PBEsol predicts that a (100) slab of monoclinic GaAlO3 (17.7 Å thick film) has an ionization potential of 7.11 eV. r2SCAN gives the point defect Rh_Pb^0 (8-fold site) in shandite-type Rh3Pb2Se2 (supercell size: 28 atoms) a density of states within about 0.4 eV of the Fermi level of 0.618 states/eV per atom. MS2 gives the point defect In_Sc^0 in ScAl2InO6 in R3 (vs. pure elements, 40 atoms/cell) (remark: doubtful: it includes the strain energy of another functional's geometry) a formation energy of 4.98 eV. RPBE+D3 gives a sheet of 4H-stannic selenide (3L) an ionization potential of 5.91 eV. rVV10 gives a sheet of HfZrS3Te in Cm (3L) a density of states within about 0.2 eV of the Fermi level of 0.118 states/eV per atom. LDA gives a (110) slab of BeFeCoSi in F-43m (9.4 Å thick film) (remark: doubtful: it includes the strain energy of another functional's geometry) a surface energy of 3.08 J/m2. PBEsol predicts that Ta substituting for Nb in rhombohedral KNbO3 in R3m (1 in 9) has a substitution energy of -0.65 eV. rev-vdW-DF2 gives Al substituting for Sn (site 3 of 4) in GeSn4 in C2/m (1 in 24) a density of states within about 0.4 eV of the Fermi level of 0.140 states/eV per atom. PBEsol predicts that CsKMg2F6 in Fm-3m has a density of 4.059 g/cm³, a mean distance to the nearest neighbour of 2.215 Å, a lattice constant a of 8.181 Å, a mean distance from K to its 12 nearest neighbours of 2.892 Å and a mean distance from Cs to its 12 nearest neighbours of 2.892 Å. PET-OMat-S+D3(BJ) (machine-learned potential) gives Cs2Y2Cd2TeSe5 in Amm2 a volume of 32.3 Å³/atom. MACE-MPA-0 (machine-learned potential) gives a neutral Sn vacancy (next to 6 Au) in AuCuSn2 in P-6m2 (32-atom cell, from the pure elements) a formation energy of 1.03 eV. PET-OMat-S (machine-learned potential) predicts that the point defect Ge_P in HfPN3 in Amm2 (substituted fraction x = 1/6) has a substitution energy of 1.92 eV. PBEsol predicts that a (010) slab of AlTaO4 (aluminum orthotantalate) in C2/c (10.0 Å thick film) has a surface energy of 1.84 J/m2. r²SCAN+rVV10 predicts that a (001) slab of HfNi4As2 in P42/mnm (5.6 Å thick film) (remark: doubtful: it includes the strain energy of another functional's geometry) has a surface energy of 2.04 J/m2. SevenNet-l3i5 (machine-learned potential) predicts that CoNiSi2 in Pmc21 has a formation energy of -0.54 eV/atom. r2SCAN predicts that a (11-20) slab of Si2CGe in P3m1 (6.8 Å thick film) (remark: doubtful: it includes the strain energy of another functional's geometry) has a surface energy of 0.41 J/m2. r2SCAN gives Ce substituting for Al (4-fold site) in theta-Al2O3 in C2/m (1 in 12) a net spin moment of the cell of 1 μB and a largest spin moment on one atom of 0.948 μB. r2SCAN predicts that the point defect Sb_In^0 (next to 1 P and 3 Sb) in In2PSb in P3m1 (vs. pure elements, 36 atoms/cell) (remark: doubtful) has a formation energy of 1.74 eV. PBE predicts that a (11-20) slab of NaCu4Sb2 in R-3m (8.6 Å thick film) has a surface energy of 0.61 J/m2. PBE predicts that a neutral P vacancy (next to 6 Ag and 3 Ca) in CaAgP in P-62m (27-atom cell) has a mean outward shift of the defect site's first shell of neighbours of -0.066 Å and a largest shift of a host atom of 0.096 Å. PBE gives a (11-20) film of AuCd (thickness ≈ 8 Å, Li substituted for the outermost Cd) a work function of 3.73 eV. vdW-DF-cx predicts that the point defect Zn_Cu (site 2 of 2) in famatinite Cu3SbS4 in I-42m (x_Zn = 16.7%) has a density of states within about 0.4 eV of the Fermi level of 0.343 states/eV per atom. PBEsol predicts that a (10-10) slab of Ti2NbAl3 in P-3m1 (15.6 Å thick film) has a surface energy of 2.08 J/m2. MACE-MPA-0 (machine-learned potential) gives the (11-20) surface of SrCaO2 in P-6m2 (5.1 Å film) a surface energy of 1.15 J/m2. PBEsol predicts that Na4MoWO8 in F-43m has a hole mass (harmonic mean over directions) of 5.062 m_e, a shear modulus (Hill average) of 30.85 GPa, a Young's modulus (Hill average) of 78.18 GPa, a highest zone-centre vibration of the computed cell of 922.6 cm⁻¹, an energy of mixing from Na2MoO4 and Na2WO4 in the Fd-3m structure of -0.048 meV/atom and a Poisson's ratio (Hill average) of 0.267. PBE gives RbLaO2 in R-3m a formation energy of -2.60 eV/atom. TPSS predicts that a sheet of antimonselite (diantimony triselenide) (thickness 1 layer) has an electron effective mass of 0.13 m_e. PBEsol predicts that TiTaAl2 in Pmmm has a calculated band gap of 0.00 eV. PBEsol predicts that spinel Ni3O4 has a density of states within about 0.4 eV of the Fermi level of 0.625 states/eV per atom. PBEsol gives a (11-20) slab of Zr4AlPb in P-6m2 (10.0 Å thick film) a mean distance to the nearest neighbour of 2.869 Å, a distance between the film's outermost nuclei of 8.529 Å and a shortest distance between two atoms of 2.790 Å. r2SCAN predicts that Si3GeO8 in P2 has a volume of 8.0 Å³/atom. PBEsol gives a (010) slab of orthorhombic lithium gallium disulfide (11.8 Å thick film) an ionization potential of 6.39 eV.